Relaxed structures from a DFT study of Si on Ni's site at the 1/2⟨110⟩ edge dislocation in Ni (Fm-3m)

They can include metastable forms and reference structures, such as a clean host or a free molecule. Learned potentials proposed many of the starting structures, and made any amorphous part.

The defect in the dipole's cell (Ni743Si, net moment 476 μB), relaxed in RPBE with the first 506 atoms held:
744
Lattice="39.1815 0 0 0.065 24.6281 2.177 0 0 8.7077" pbc="T T T"
Ni 5.108 1.244 0.644
Ni 7.734 1.296 0.631
Ni 10.379 1.299 0.629
Ni 13.014 1.258 0.639
Ni 28.683 6.847 0.636
Ni 23.668 6.92 0.636
Ni 26.174 6.865 0.636
Ni 31.193 6.863 0.636
Ni 33.701 6.915 0.635
Ni 21.172 7.009 0.636
Ni 36.202 7.001 0.634
Ni 18.698 7.128 0.649
Ni 38.684 7.111 0.64
Ni 33.866 0.796 0.716
Ni 36.464 0.9 0.699
Ni 39.068 1.021 0.682
Ni 2.495 1.144 0.663
Ni 15.633 1.165 0.658
Ni 1.95 7.242 0.672
Ni 16.267 7.271 0.694
Ni 4.35 7.377 0.751
Ni 13.881 7.39 0.792
Ni 6.726 7.414 0.866
Ni 9.112 7.386 0.933
Ni 11.504 7.396 0.901
Ni 17.029 3.124 1.344
Ni 3.725 3.226 1.322
Ni 14.4 3.247 1.309
Ni 6.372 3.305 1.284
Ni 9.052 3.316 1.261
Ni 11.738 3.307 1.273
Ni 32.53 2.794 1.404
Ni 35.106 2.874 1.392
Ni 37.691 2.981 1.375
Ni 1.107 3.103 1.352
Ni 24.971 8.947 1.364
Ni 27.45 8.913 1.356
Ni 29.931 8.911 1.356
Ni 32.411 8.943 1.363
Ni 22.498 9.021 1.375
Ni 34.887 9.013 1.372
Ni 20.04 9.131 1.393
Ni 37.35 9.117 1.386
Ni 0.614 9.246 1.412
Ni 17.6 9.268 1.424
Ni 34.765 15.207 1.408
Ni 3.046 9.382 1.454
Ni 15.171 9.404 1.471
Ni 5.475 9.473 1.51
Ni 12.743 9.474 1.529
Ni 37.196 15.342 1.452
Ni 0.458 15.472 1.48
Ni 2.919 15.581 1.495
Ni 15.308 15.595 1.495
Ni 5.393 15.655 1.505
Ni 7.874 15.692 1.512
Ni 10.355 15.694 1.513
Ni 12.835 15.663 1.506
Ni 7.901 9.487 1.557
Ni 10.321 9.48 1.565
Ni 7.706 5.32 1.839
Ni 10.4 5.315 1.826
Ni 4.979 5.29 1.928
Ni 13.115 5.297 1.888
Ni 18.449 5.08 2.047
Ni 2.304 5.186 2.016
Ni 15.824 5.208 1.991
Ni 26.131 4.813 2.101
Ni 28.675 4.793 2.104
Ni 31.219 4.811 2.102
Ni 23.583 4.872 2.093
Ni 33.765 4.868 2.095
Ni 21.026 4.964 2.076
Ni 36.318 4.956 2.081
Ni 38.884 5.065 2.058
Ni 31.156 10.986 2.083
Ni 33.618 11.035 2.101
Ni 36.073 11.129 2.122
Ni 38.519 11.255 2.146
Ni 6.521 23.87 2.143
Ni 9.123 23.899 2.14
Ni 11.729 23.88 2.143
Ni 1.777 11.389 2.175
Ni 16.441 11.41 2.183
Ni 4.22 11.498 2.208
Ni 13.998 11.509 2.219
Ni 6.668 11.551 2.242
Ni 35.863 17.345 2.189
Ni 38.304 17.478 2.225
Ni 1.602 17.592 2.234
Ni 4.101 17.68 2.233
Ni 6.608 17.737 2.232
Ni 11.627 17.743 2.233
Ni 14.134 17.693 2.233
Ni 9.118 17.758 2.233
Ni 35.293 23.446 2.207
Ni 37.903 23.568 2.189
Ni 1.325 23.69 2.171
Ni 3.924 23.797 2.155
Ni 14.329 23.814 2.152
Ni 9.111 11.559 2.261
Ni 11.552 11.55 2.251
Ni 1.19 1.083 2.85
Ni 3.801 1.199 2.83
Ni 14.324 1.217 2.825
Ni 6.419 1.277 2.813
Ni 9.055 1.302 2.806
Ni 11.7 1.285 2.81
Ni 29.938 6.85 2.813
Ni 24.92 6.888 2.813
Ni 27.428 6.852 2.813
Ni 32.447 6.885 2.813
Ni 22.418 6.961 2.812
Ni 34.953 6.954 2.812
Ni 19.931 7.065 2.817
Ni 37.446 7.053 2.812
Ni 0.732 7.174 2.829
Ni 17.476 7.196 2.843
Ni 34.812 13.142 2.85
Ni 35.164 0.845 2.885
Ni 37.765 0.959 2.868
Ni 3.156 7.313 2.882
Ni 15.07 7.342 2.914
Ni 37.253 13.266 2.881
Ni 0.512 13.399 2.909
Ni 2.961 13.516 2.931
Ni 15.26 13.531 2.935
Ni 5.305 19.762 2.947
Ni 7.85 19.805 2.942
Ni 10.393 19.809 2.942
Ni 12.938 19.773 2.947
Ni 5.539 7.412 2.986
Ni 12.693 7.405 3.028
Ni 5.42 13.593 2.951
Ni 7.882 13.627 2.967
Ni 10.342 13.628 2.97
Ni 12.802 13.6 2.956
Ni 36.792 19.465 3.01
Ni 0.195 19.583 2.977
Ni 2.755 19.685 2.958
Ni 7.917 7.398 3.088
Ni 10.31 7.385 3.107
Ni 7.709 3.316 3.446
Ni 10.396 3.313 3.439
Ni 38.988 3.041 3.541
Ni 18.335 3.058 3.535
Ni 2.413 3.166 3.515
Ni 15.718 3.189 3.505
Ni 5.044 3.275 3.48
Ni 13.074 3.287 3.467
Ni 26.21 8.926 3.536
Ni 28.69 8.908 3.532
Ni 31.171 8.923 3.536
Ni 23.733 8.979 3.546
Ni 33.65 8.973 3.544
Ni 31.243 2.767 3.585
Ni 33.817 2.83 3.576
Ni 36.397 2.925 3.561
Ni 21.267 9.072 3.56
Ni 36.121 9.061 3.555
Ni 18.818 9.197 3.583
Ni 38.576 9.179 3.574
Ni 1.832 9.315 3.608
Ni 16.385 9.34 3.623
Ni 35.98 15.273 3.609
Ni 38.416 15.409 3.645
Ni 3.975 21.765 3.647
Ni 6.55 21.832 3.638
Ni 11.697 21.841 3.638
Ni 14.274 21.78 3.647
Ni 9.123 21.859 3.636
Ni 4.26 9.437 3.658
Ni 13.957 9.45 3.677
Ni 6.689 9.487 3.714
Ni 9.111 9.482 3.743
Ni 11.531 9.481 3.729
Ni 1.686 15.53 3.666
Ni 4.155 15.623 3.677
Ni 14.072 15.634 3.678
Ni 6.633 15.678 3.686
Ni 9.115 15.697 3.69
Ni 11.595 15.683 3.687
Ni 35.373 21.423 3.711
Ni 37.983 21.548 3.684
Ni 1.394 21.666 3.663
Ni 9.055 5.318 4.001
Ni 11.751 5.312 4.023
Ni 6.346 5.315 4.052
Ni 14.48 5.262 4.12
Ni 19.742 5.019 4.241
Ni 37.598 5.008 4.248
Ni 0.997 5.125 4.218
Ni 17.145 5.144 4.201
Ni 3.63 5.245 4.156
Ni 24.858 4.838 4.275
Ni 27.404 4.798 4.28
Ni 29.947 4.797 4.28
Ni 32.491 4.835 4.277
Ni 22.306 4.915 4.263
Ni 35.04 4.909 4.266
Ni 32.387 11.005 4.269
Ni 34.847 11.077 4.288
Ni 37.297 11.19 4.31
Ni 0.557 11.322 4.337
Ni 17.661 11.343 4.344
Ni 34.66 17.274 4.329
Ni 2.625 23.747 4.339
Ni 5.222 23.839 4.325
Ni 15.63 23.765 4.337
Ni 7.821 23.89 4.318
Ni 10.426 23.895 4.318
Ni 13.029 23.852 4.323
Ni 2.998 11.449 4.368
Ni 5.444 11.532 4.402
Ni 12.774 11.536 4.413
Ni 15.22 11.467 4.377
Ni 7.89 11.559 4.431
Ni 10.331 11.557 4.436
Ni 37.078 17.414 4.389
Ni 0.359 17.538 4.409
Ni 2.849 17.64 4.411
Ni 5.354 17.713 4.409
Ni 12.881 17.723 4.41
Ni 7.863 17.752 4.409
Ni 10.373 17.755 4.41
Ni 33.986 23.393 4.394
Ni 36.598 23.506 4.375
Ni 39.206 23.63 4.357
Ni 39.068 1.021 5.036
Ni 2.495 1.144 5.017
Ni 5.109 1.244 4.998
Ni 15.633 1.165 5.012
Ni 7.734 1.296 4.985
Ni 10.379 1.299 4.983
Ni 13.014 1.258 4.993
Ni 28.683 6.847 4.99
Ni 23.668 6.92 4.989
Ni 26.174 6.865 4.99
Ni 31.193 6.863 4.99
Ni 33.701 6.915 4.989
Ni 21.172 7.009 4.99
Ni 36.202 7.001 4.988
Ni 18.698 7.128 5.003
Ni 38.684 7.111 4.994
Ni 1.95 7.242 5.026
Ni 16.267 7.271 5.048
Ni 33.589 13.097 5.01
Ni 36.033 13.2 5.043
Ni 33.866 0.796 5.069
Ni 36.464 0.9 5.053
Ni 4.35 7.376 5.105
Ni 13.881 7.39 5.146
Ni 38.473 13.333 5.073
Ni 1.735 13.461 5.097
Ni 16.486 13.479 5.1
Ni 4.189 13.56 5.118
Ni 6.651 13.615 5.137
Ni 9.112 13.63 5.148
Ni 11.572 13.618 5.142
Ni 14.032 13.571 5.123
Ni 1.477 19.636 5.143
Ni 4.031 19.727 5.128
Ni 14.212 19.741 5.128
Ni 6.578 19.788 5.12
Ni 9.122 19.812 5.119
Ni 11.665 19.796 5.121
Ni 6.726 7.414 5.22
Ni 35.48 19.403 5.214
Ni 38.089 19.525 5.168
Ni 9.112 7.386 5.287
Ni 11.504 7.395 5.255
Ni 6.372 3.305 5.638
Ni 9.051 3.316 5.615
Ni 11.738 3.307 5.626
Ni 35.106 2.874 5.746
Ni 37.691 2.981 5.728
Ni 1.107 3.103 5.706
Ni 17.029 3.124 5.698
Ni 3.725 3.226 5.675
Ni 14.4 3.247 5.663
Ni 24.971 8.947 5.717
Ni 27.45 8.913 5.71
Ni 29.931 8.911 5.71
Ni 32.411 8.943 5.716
Ni 22.498 9.021 5.729
Ni 34.887 9.013 5.726
Ni 20.04 9.131 5.746
Ni 37.35 9.117 5.739
Ni 32.53 2.794 5.758
Ni 0.614 9.246 5.765
Ni 17.6 9.268 5.778
Ni 3.046 9.382 5.808
Ni 15.171 9.404 5.825
Ni 34.765 15.207 5.761
Ni 37.196 15.342 5.806
Ni 0.458 15.472 5.834
Ni 2.919 15.581 5.849
Ni 15.308 15.595 5.849
Ni 0.1 21.609 5.85
Ni 2.686 21.719 5.832
Ni 5.263 21.803 5.819
Ni 12.985 21.815 5.818
Ni 7.837 21.851 5.813
Ni 10.41 21.855 5.814
Ni 5.475 9.473 5.864
Ni 7.901 9.487 5.911
Ni 10.321 9.48 5.919
Ni 12.743 9.474 5.883
Ni 5.393 15.655 5.858
Ni 7.874 15.692 5.866
Ni 10.355 15.694 5.867
Ni 12.835 15.663 5.86
Ni 36.681 21.485 5.874
Ni 7.706 5.32 6.193
Ni 10.4 5.315 6.18
Ni 13.115 5.297 6.241
Ni 15.824 5.208 6.345
Ni 4.98 5.29 6.282
Ni 23.583 4.872 6.447
Ni 33.765 4.868 6.449
Ni 21.026 4.964 6.43
Ni 36.318 4.956 6.435
Ni 18.449 5.08 6.401
Ni 38.884 5.065 6.412
Ni 2.304 5.186 6.37
Ni 31.156 10.986 6.437
Ni 26.131 4.813 6.455
Ni 28.675 4.793 6.458
Ni 31.219 4.811 6.456
Ni 33.618 11.035 6.455
Ni 36.073 11.129 6.476
Ni 38.519 11.255 6.5
Ni 1.777 11.389 6.529
Ni 16.441 11.41 6.537
Ni 35.863 17.345 6.543
Ni 37.903 23.568 6.542
Ni 1.325 23.69 6.525
Ni 3.924 23.797 6.508
Ni 14.329 23.814 6.506
Ni 6.521 23.87 6.497
Ni 9.123 23.899 6.494
Ni 11.729 23.88 6.496
Ni 4.22 11.498 6.562
Ni 13.998 11.509 6.572
Ni 6.668 11.551 6.596
Ni 9.111 11.559 6.614
Ni 11.552 11.55 6.605
Ni 38.304 17.478 6.579
Ni 1.602 17.592 6.588
Ni 4.101 17.68 6.587
Ni 6.608 17.737 6.586
Ni 11.627 17.743 6.587
Ni 14.134 17.693 6.587
Ni 9.118 17.758 6.587
Ni 35.293 23.446 6.561
Ni 35.164 0.845 7.239
Ni 37.765 0.959 7.222
Ni 1.19 1.083 7.204
Ni 3.801 1.199 7.184
Ni 14.324 1.217 7.179
Ni 6.419 1.277 7.167
Ni 9.056 1.302 7.16
Ni 11.699 1.285 7.164
Ni 29.938 6.85 7.167
Ni 24.92 6.888 7.167
Ni 27.428 6.852 7.167
Ni 32.447 6.885 7.167
Ni 22.418 6.961 7.166
Ni 34.953 6.954 7.166
Ni 19.931 7.065 7.171
Ni 37.446 7.053 7.167
Ni 0.732 7.174 7.183
Ni 17.476 7.196 7.197
Ni 3.156 7.313 7.236
Ni 34.812 13.142 7.204
Ni 37.253 13.266 7.235
Ni 15.07 7.342 7.268
Ni 5.539 7.412 7.34
Ni 0.512 13.399 7.263
Ni 2.961 13.516 7.285
Ni 15.26 13.531 7.289
Ni 5.42 13.593 7.305
Ni 7.882 13.627 7.321
Ni 10.342 13.628 7.324
Ni 12.802 13.6 7.31
Ni 0.195 19.583 7.331
Ni 2.755 19.685 7.312
Ni 5.305 19.762 7.3
Ni 7.85 19.805 7.296
Ni 10.393 19.809 7.296
Ni 12.938 19.773 7.301
Ni 7.917 7.398 7.442
Ni 12.694 7.405 7.382
Ni 36.792 19.465 7.364
Ni 10.31 7.385 7.461
Ni 5.044 3.275 7.834
Ni 7.709 3.316 7.8
Ni 10.396 3.314 7.793
Ni 13.074 3.287 7.821
Ni 31.243 2.767 7.939
Ni 33.817 2.83 7.93
Ni 36.397 2.925 7.915
Ni 38.988 3.041 7.895
Ni 18.335 3.058 7.889
Ni 2.413 3.167 7.869
Ni 15.718 3.19 7.859
Ni 26.21 8.926 7.89
Ni 28.69 8.908 7.886
Ni 31.171 8.923 7.89
Ni 23.733 8.979 7.9
Ni 33.65 8.973 7.898
Ni 21.267 9.072 7.914
Ni 36.121 9.061 7.909
Ni 18.818 9.197 7.937
Ni 38.576 9.179 7.928
Ni 1.832 9.315 7.962
Ni 16.385 9.34 7.977
Ni 4.26 9.437 8.012
Ni 13.957 9.45 8.031
Ni 35.98 15.273 7.963
Ni 38.416 15.409 7.999
Ni 1.686 15.53 8.02
Ni 4.155 15.623 8.031
Ni 14.072 15.634 8.032
Ni 6.633 15.678 8.04
Ni 9.115 15.697 8.045
Ni 11.595 15.683 8.042
Ni 37.984 21.548 8.038
Ni 1.394 21.666 8.017
Ni 3.975 21.765 8.001
Ni 6.55 21.832 7.992
Ni 11.697 21.841 7.992
Ni 14.274 21.78 8.001
Ni 9.123 21.859 7.99
Ni 6.689 9.487 8.068
Ni 9.111 9.482 8.098
Ni 11.531 9.481 8.083
Ni 35.373 21.423 8.065
Ni 6.346 5.315 8.406
Ni 9.054 5.318 8.355
Ni 11.751 5.312 8.377
Ni 3.63 5.245 8.51
Ni 14.48 5.262 8.474
Ni 24.858 4.838 8.629
Ni 27.404 4.798 8.634
Ni 29.947 4.797 8.635
Ni 32.491 4.835 8.631
Ni 22.306 4.915 8.617
Ni 35.04 4.909 8.62
Ni 19.742 5.019 8.595
Ni 37.598 5.008 8.602
Ni 0.997 5.125 8.572
Ni 17.145 5.144 8.556
Ni 32.387 11.005 8.623
Ni 34.847 11.077 8.642
Ni 37.297 11.19 8.664
Ni 0.557 11.322 8.691
Ni 17.661 11.343 8.698
Ni 2.998 11.449 8.722
Ni 15.22 11.467 8.731
Ni 34.66 17.274 8.683
Ni 37.078 17.414 8.743
Ni 33.986 23.393 8.749
Ni 36.598 23.506 8.729
Ni 39.206 23.63 8.711
Ni 2.625 23.747 8.694
Ni 5.222 23.839 8.679
Ni 15.63 23.765 8.691
Ni 7.821 23.89 8.672
Ni 10.426 23.895 8.672
Ni 13.029 23.852 8.677
Ni 5.444 11.532 8.757
Ni 12.774 11.536 8.767
Ni 7.89 11.559 8.785
Ni 10.331 11.557 8.79
Ni 0.359 17.538 8.763
Ni 2.85 17.64 8.765
Ni 5.354 17.713 8.763
Ni 12.881 17.723 8.764
Ni 7.863 17.752 8.763
Ni 10.373 17.755 8.764
Ni 33.589 13.097 9.364
Ni 36.033 13.2 9.397
Ni 38.473 13.333 9.427
Ni 1.735 13.461 9.452
Ni 16.486 13.479 9.454
Ni 4.189 13.56 9.472
Ni 6.651 13.615 9.491
Ni 9.112 13.63 9.502
Ni 11.572 13.618 9.496
Ni 14.032 13.571 9.477
Ni 38.089 19.525 9.522
Ni 1.477 19.636 9.497
Ni 4.031 19.727 9.482
Ni 14.212 19.741 9.482
Ni 6.578 19.788 9.475
Ni 9.121 19.812 9.473
Ni 11.665 19.796 9.475
Ni 35.48 19.403 9.569
Ni 36.681 21.485 10.228
Ni 0.1 21.609 10.204
Ni 2.686 21.719 10.186
Ni 5.263 21.803 10.173
Ni 12.985 21.815 10.173
Ni 7.837 21.851 10.168
Ni 10.41 21.855 10.168
Ni 26.06 0.729 0.724
Ni 28.664 0.704 0.728
Ni 31.269 0.729 0.727
Ni 23.461 0.799 0.714
Ni 20.86 0.907 0.697
Ni 18.249 1.037 0.678
Ni 25.064 15.152 1.343
Ni 29.955 2.749 1.409
Ni 24.807 2.795 1.403
Ni 27.382 2.752 1.409
Ni 22.227 2.88 1.39
Ni 19.638 2.992 1.37
Ni 32.335 15.126 1.352
Ni 22.642 15.217 1.406
Ni 20.21 15.352 1.449
Ni 17.767 15.488 1.479
Ni 28.708 17.217 1.936
Ni 26.329 17.188 1.984
Ni 31.093 17.192 1.991
Ni 23.775 11.044 2.102
Ni 26.234 10.992 2.082
Ni 28.694 10.974 2.074
Ni 21.322 11.14 2.126
Ni 33.468 17.216 2.103
Ni 23.944 17.279 2.069
Ni 18.879 11.272 2.152
Ni 21.541 17.343 2.184
Ni 19.106 17.493 2.222
Ni 16.631 17.608 2.233
Ni 24.774 23.35 2.227
Ni 27.406 23.306 2.238
Ni 30.052 23.307 2.24
Ni 32.679 23.351 2.227
Ni 22.156 23.45 2.207
Ni 19.541 23.579 2.187
Ni 16.932 23.709 2.169
Ni 16.942 1.103 2.845
Ni 27.478 13.048 2.788
Ni 29.918 13.045 2.789
Ni 25.033 13.078 2.811
Ni 32.364 13.067 2.816
Ni 22.589 13.152 2.85
Ni 27.363 0.713 2.905
Ni 29.967 0.71 2.905
Ni 24.76 0.76 2.899
Ni 32.567 0.757 2.899
Ni 22.16 0.852 2.884
Ni 19.554 0.972 2.866
Ni 20.149 13.278 2.883
Ni 17.709 13.417 2.911
Ni 20.649 19.474 3.018
Ni 18.052 19.599 2.979
Ni 15.489 19.701 2.958
Ni 34.149 19.347 3.078
Ni 23.322 19.371 3.082
Ni 25.984 19.287 3.162
Ni 28.721 19.286 3.225
Ni 31.429 19.287 3.182
Ni 26.279 15.123 3.498
Ni 28.699 15.124 3.479
Ni 31.121 15.116 3.503
Ni 23.853 15.172 3.548
Ni 28.669 2.746 3.586
Ni 23.518 2.835 3.575
Ni 26.095 2.769 3.584
Ni 20.934 2.934 3.558
Ni 33.55 15.156 3.557
Ni 21.426 15.28 3.606
Ni 18.991 15.424 3.642
Ni 16.54 15.546 3.665
Ni 32.739 21.32 3.747
Ni 22.073 21.43 3.712
Ni 19.457 21.56 3.684
Ni 16.858 21.683 3.663
Ni 24.716 21.339 3.771
Ni 27.374 21.283 3.775
Ni 30.069 21.286 3.78
Ni 27.503 17.221 4.125
Ni 29.898 17.21 4.129
Ni 25.122 17.195 4.212
Ni 32.279 17.189 4.222
Ni 25.004 11.012 4.268
Ni 27.464 10.979 4.253
Ni 29.924 10.977 4.254
Ni 22.548 11.086 4.29
Ni 20.1 11.203 4.315
Ni 22.746 17.287 4.31
Ni 20.333 17.424 4.384
Ni 17.873 17.554 4.406
Ni 15.384 17.655 4.41
Ni 26.092 23.327 4.411
Ni 28.726 23.299 4.415
Ni 31.367 23.321 4.411
Ni 23.461 23.399 4.395
Ni 20.848 23.515 4.375
Ni 18.236 23.646 4.355
Ni 18.249 1.038 5.033
Ni 28.696 13.048 4.963
Ni 23.811 13.108 5.006
Ni 26.256 13.059 4.975
Ni 31.14 13.051 4.977
Ni 21.368 13.21 5.043
Ni 26.06 0.731 5.08
Ni 28.666 0.708 5.083
Ni 31.269 0.729 5.08
Ni 23.46 0.801 5.069
Ni 20.858 0.909 5.052
Ni 18.929 13.348 5.074
Ni 16.768 19.653 5.144
Ni 21.965 19.411 5.226
Ni 19.343 19.538 5.171
Ni 24.674 19.311 5.336
Ni 32.794 19.306 5.308
Ni 27.379 19.291 5.397
Ni 30.071 19.284 5.39
Ni 22.227 2.88 5.744
Ni 19.637 2.994 5.724
Ni 25.067 15.137 5.702
Ni 27.487 15.131 5.662
Ni 29.908 15.12 5.663
Ni 32.335 15.127 5.705
Ni 24.807 2.796 5.757
Ni 27.382 2.752 5.763
Ni 29.956 2.752 5.763
Ni 22.638 15.215 5.756
Ni 20.208 15.352 5.802
Ni 17.767 15.488 5.832
Ni 18.154 21.624 5.85
Ni 15.564 21.736 5.831
Ni 31.409 21.295 5.942
Ni 23.387 21.362 5.913
Ni 34.06 21.365 5.905
Ni 20.76 21.493 5.874
Ni 26.049 21.304 5.953
Ni 28.727 21.289 5.959
Ni 26.304 17.222 6.341
Ni 28.699 17.221 6.29
Ni 31.09 17.193 6.344
Ni 26.234 10.992 6.437
Ni 28.693 10.977 6.429
Ni 23.928 17.217 6.437
Ni 23.776 11.044 6.455
Ni 21.323 11.14 6.479
Ni 18.879 11.271 6.506
Ni 33.467 17.216 6.457
Ni 21.541 17.349 6.532
Ni 19.541 23.58 6.542
Ni 16.932 23.708 6.523
Ni 19.106 17.492 6.575
Ni 16.631 17.608 6.586
Ni 27.407 23.312 6.595
Ni 30.05 23.306 6.592
Ni 24.773 23.357 6.578
Ni 32.678 23.351 6.581
Ni 22.157 23.451 6.563
Ni 29.918 13.046 7.143
Ni 27.475 13.055 7.143
Ni 22.16 0.851 7.238
Ni 19.555 0.972 7.219
Ni 16.942 1.103 7.199
Ni 25.034 13.079 7.168
Ni 32.364 13.067 7.169
Ni 22.589 13.151 7.203
Ni 20.148 13.276 7.236
Ni 27.362 0.712 7.258
Ni 29.969 0.713 7.26
Ni 24.759 0.758 7.252
Ni 32.568 0.757 7.253
Ni 17.708 13.416 7.264
Ni 18.051 19.598 7.332
Ni 15.489 19.701 7.312
Ni 34.15 19.347 7.431
Ni 20.646 19.472 7.368
Ni 23.324 19.338 7.481
Ni 31.429 19.287 7.535
Ni 26.036 19.318 7.583
Ni 28.726 19.287 7.577
Ni 28.698 15.123 7.833
Ni 28.669 2.746 7.94
Ni 23.518 2.833 7.929
Ni 26.094 2.768 7.938
Ni 20.934 2.934 7.912
Ni 26.272 15.142 7.856
Ni 31.121 15.116 7.856
Ni 23.854 15.171 7.908
Ni 33.55 15.156 7.911
Ni 21.421 15.273 7.957
Ni 18.988 15.422 7.996
Ni 16.539 15.546 8.018
Ni 19.455 21.559 8.039
Ni 16.858 21.683 8.016
Ni 24.71 21.326 8.105
Ni 27.406 21.306 8.137
Ni 30.072 21.288 8.134
Ni 32.739 21.32 8.101
Ni 22.065 21.425 8.063
Ni 27.503 17.211 8.475
Ni 29.898 17.209 8.482
Ni 25.004 11.013 8.623
Ni 27.463 10.98 8.607
Ni 29.925 10.976 8.608
Ni 22.548 11.086 8.644
Ni 32.278 17.188 8.576
Ni 25.101 17.285 8.577
Ni 20.1 11.203 8.669
Ni 22.719 17.252 8.667
Ni 20.324 17.423 8.737
Ni 23.464 23.395 8.75
Ni 20.849 23.514 8.73
Ni 18.235 23.646 8.709
Ni 17.87 17.553 8.76
Ni 15.383 17.654 8.764
Ni 26.086 23.324 8.766
Ni 28.734 23.308 8.775
Ni 31.368 23.323 8.765
Ni 28.698 13.044 9.315
Ni 26.254 13.062 9.328
Ni 31.141 13.05 9.331
Ni 23.811 13.111 9.362
Ni 21.369 13.209 9.398
Ni 18.93 13.349 9.428
Ni 19.337 19.539 9.525
Ni 16.768 19.653 9.498
Ni 21.949 19.396 9.574
Si 24.673 19.347 9.686
Ni 30.078 19.284 9.743
Ni 32.794 19.306 9.662
Ni 27.398 19.283 9.751
Ni 27.491 15.118 10.012
Ni 29.911 15.117 10.016
Ni 20.762 21.49 10.229
Ni 18.154 21.625 10.204
Ni 15.564 21.736 10.185
Ni 23.402 21.343 10.252
Ni 26.027 21.278 10.289
Ni 28.731 21.288 10.319
Ni 31.411 21.296 10.297
Ni 34.06 21.365 10.259
